Simulation summary

At the r²SCAN level, a (010)-oriented Na6CdGe2 surface in C2/m, no. 12 (d_slab = 10.4 Å) shows an average distance from each atom to its closest neighbor of 2.866 Å, a film thickness measured between the outermost atomic centers of 8.185 Å and a minimum distance between any two atoms of 2.558 Å. According to GGA-PBEsol, a (10-10)-oriented Nb2FeGa3 surface in P6_3/mmc, no. 194 (d_slab = 8.7 Å) has an average distance from each atom to its closest neighbor of 2.559 Å, a film thickness measured between the outermost atomic centers of 7.591 Å and a minimum distance between any two atoms of 2.446 Å. At the r²SCAN level, a (100)-oriented TiRuSi surface in Pnma, no. 62 (d_slab = 9.0 Å) shows an average distance from each atom to its closest neighbor of 2.449 Å, a film thickness measured between the outermost atomic centers of 9.182 Å and a minimum distance between any two atoms of 2.353 Å. At the GGA-PBEsol level, a (101)-oriented NaFeP surface in P4/nmm, no. 129 (d_slab = 6.5 Å) shows an average distance from each atom to its closest neighbor of 2.379 Å, a film thickness measured between the outermost atomic centers of 5.721 Å and a minimum distance between any two atoms of 2.138 Å. According to HSE, a (11-20)-oriented BeCd3S2Te2 surface in R3m, no. 160 (d_slab = 10.5 Å) has an average distance from each atom to its closest neighbor of 2.418 Å, a film thickness measured between the outermost atomic centers of 9.783 Å and a minimum distance between any two atoms of 1.981 Å. At the HSE level, a (110)-oriented Cd2ZnSe3 surface in Cmc2_1, no. 36 (d_slab = 12.3 Å) shows an average distance from each atom to its closest neighbor of 2.521 Å, a film thickness measured between the outermost atomic centers of 11.63 Å and a minimum distance between any two atoms of 2.358 Å. According to r2SCAN+D3(BJ), an atomically thin sheet of Bi2Te3 in Pnma, no. 62 (2-layer-thick film) has an average distance from each atom to its closest neighbor of 2.970 Å, a thickness d from the bottommost to the topmost atom of 13.57 Å and a mean interlayer d-spacing of 7.332 Å. At the r²SCAN level, the (010) surface of Y2IrNi in P21/m (8.1 Å film) shows an average distance from each atom to its closest neighbor of 2.627 Å, a film thickness measured between the outermost atomic centers of 6.005 Å and a minimum distance between any two atoms of 2.452 Å. At the r²SCAN level, the (110) surface of Ta5Ru in P4/mmm (9.1 Å film) shows an average distance from each atom to its closest neighbor of 2.711 Å, a film thickness measured between the outermost atomic centers of 6.822 Å and a minimum distance between any two atoms of 2.570 Å. According to HSE, a (101)-oriented MnFe2F8 surface in I-42m, no. 121 (d_slab = 8.7 Å) (remark: not the ground state) has an average distance from each atom to its closest neighbor of 1.890 Å, a film thickness measured between the outermost atomic centers of 9.457 Å and a minimum distance between any two atoms of 1.748 Å. According to GGA-PBEsol, a (010)-oriented V4Ni2P3 surface in Amm2, no. 38 (d_slab = 5.2 Å) has an average distance from each atom to its closest neighbor of 2.279 Å, a film thickness measured between the outermost atomic centers of 3.812 Å and a minimum distance between any two atoms of 2.198 Å. At the HSE level, the (110) surface of GaTaO4 in Pnc2 (8.5 Å film) shows an average distance from each atom to its closest neighbor of 1.854 Å, a film thickness measured between the outermost atomic centers of 9.305 Å and a minimum distance between any two atoms of 1.710 Å. At the r²SCAN level, a (11-20)-oriented BaZn2Al surface in R3m, no. 160 (d_slab = 8.7 Å) shows an average distance from each atom to its closest neighbor of 2.768 Å, a film thickness measured between the outermost atomic centers of 7.512 Å and a minimum distance between any two atoms of 2.513 Å. At the GGA-PBEsol level, a (11-20) slab of BaPdAgZn (t ≈ 9 Å, outermost Ag atoms replaced with Au) shows an average distance from each atom to its closest neighbor of 2.719 Å, a thickness d from the bottommost to the topmost atom of 7.122 Å and a distance from a substituent to the closest unsubstituted atom of the slab of 2.613 Å. At the r²SCAN level, the (100) surface of HfWSi in Pnma (6.9 Å film) shows an average distance from each atom to its closest neighbor of 2.552 Å, a film thickness measured between the outermost atomic centers of 5.799 Å and a minimum distance between any two atoms of 2.414 Å. At the r²SCAN level, a (100)-oriented LaPtPdGa2 surface in P4/nmm, no. 129 (d_slab = 4.3 Å) shows an average distance from each atom to its closest neighbor of 2.573 Å, a film thickness measured between the outermost atomic centers of 2.666 Å and a minimum distance between any two atoms of 2.466 Å. At the HSE level, a (100)-oriented CsTl2NbTe4 surface in I-42m, no. 121 (d_slab = 20.5 Å) shows an average distance from each atom to its closest neighbor of 2.936 Å, a film thickness measured between the outermost atomic centers of 19.79 Å and a minimum distance between any two atoms of 2.580 Å. At the GGA-PBEsol level, a (010) slab of RuIrCo3 (approximately 7 Å thick, indexed in the ordered unit cell, with Ni on the outermost Co sites) shows an average distance from each atom to its closest neighbor of 2.467 Å, a thickness d from the bottommost to the topmost atom of 5.282 Å and a distance from a substituent to the closest unsubstituted atom of the slab of 2.446 Å. According to HSE, a (010)-oriented Li2CaI4 surface in C2/m, no. 12 (d_slab = 11.4 Å) has an average distance from each atom to its closest neighbor of 2.756 Å, a film thickness measured between the outermost atomic centers of 9.605 Å and a minimum distance between any two atoms of 2.567 Å. At the r²SCAN level, the (11-20) surface of Ni2Au3CuSn6 in P-31m (10.7 Å film) shows an average distance from each atom to its closest neighbor of 2.609 Å, a film thickness measured between the outermost atomic centers of 9.350 Å and a minimum distance between any two atoms of 2.557 Å. According to r²SCAN, a (101)-oriented V4Ru4Ni5 surface in I4/m, no. 87 (d_slab = 10.4 Å) has an average distance from each atom to its closest neighbor of 2.366 Å, a film thickness measured between the outermost atomic centers of 9.693 Å and a minimum distance between any two atoms of 2.208 Å. At the r²SCAN level, the (010) surface of ZrPtGe in Pnma (7.9 Å film) shows an average distance from each atom to its closest neighbor of 2.579 Å, a film thickness measured between the outermost atomic centers of 6.608 Å and a minimum distance between any two atoms of 2.446 Å. According to r²SCAN, a (11-20)-oriented MgHfAs2 surface in R3m, no. 160 (d_slab = 5.7 Å) has an average distance from each atom to its closest neighbor of 2.599 Å, a film thickness measured between the outermost atomic centers of 4.387 Å and a minimum distance between any two atoms of 2.563 Å. At the r²SCAN level, the (110) surface of AuO in I41/a (7.2 Å film) shows an average distance from each atom to its closest neighbor of 2.002 Å, a film thickness measured between the outermost atomic centers of 6.368 Å and a minimum distance between any two atoms of 1.924 Å. At the r²SCAN level, a (110)-oriented Pt2Ni3Al5 surface in P4/mmm, no. 123 (d_slab = 4.2 Å) shows an average distance from each atom to its closest neighbor of 2.466 Å, a film thickness measured between the outermost atomic centers of 2.158 Å and a minimum distance between any two atoms of 2.426 Å. According to r²SCAN, a (10-10)-oriented 211 MAX phase Ta2AlC surface (d_slab = 5.3 Å) has an average distance from each atom to its closest neighbor of 2.280 Å, a film thickness measured between the outermost atomic centers of 5.851 Å and a minimum distance between any two atoms of 2.138 Å. At the HSE level, a (010)-oriented Cs4RuO4 surface in C2/m, no. 12 (d_slab = 6.6 Å) shows an average distance from each atom to its closest neighbor of 2.282 Å, a film thickness measured between the outermost atomic centers of 4.994 Å and a minimum distance between any two atoms of 1.835 Å. At the HSE level, a (110)-oriented cubic Rb3Bi surface (d_slab = 15.8 Å) shows an average distance from each atom to its closest neighbor of 3.795 Å, a film thickness measured between the outermost atomic centers of 13.83 Å and a minimum distance between any two atoms of 3.650 Å. At the r²SCAN level, the (010) surface of In3NP2 in Imm2 (11.9 Å film) shows an average distance from each atom to its closest neighbor of 2.302 Å, a film thickness measured between the outermost atomic centers of 10.42 Å and a minimum distance between any two atoms of 2.153 Å. According to r²SCAN, a (100)-oriented Sc2AlN3 surface in P2_1/m, no. 11 (d_slab = 5.3 Å) has an average distance from each atom to its closest neighbor of 1.947 Å, a film thickness measured between the outermost atomic centers of 4.045 Å and a minimum distance between any two atoms of 1.844 Å. According to r²SCAN, a (100)-oriented orthorhombic SrCuO2 surface (d_slab = 5.4 Å) has an average distance from each atom to its closest neighbor of 1.996 Å, a film thickness measured between the outermost atomic centers of 3.987 Å and a minimum distance between any two atoms of 1.861 Å. At the r²SCAN level, a (110)-oriented MgSc2Ir surface in P4/mmm, no. 123 (d_slab = 8.8 Å) shows an average distance from each atom to its closest neighbor of 2.759 Å, a film thickness measured between the outermost atomic centers of 7.055 Å and a minimum distance between any two atoms of 2.614 Å.